First-principles data

Q: What does SevenNet-l3i5+D3(BJ) (machine-learned potential) give for ordered K0.5Li0.5Ta0.5Nb0.5O3 in No. 146?
A: The lowest zone-center optical phonon frequency (negative if imaginary) is 124.3 cm⁻¹.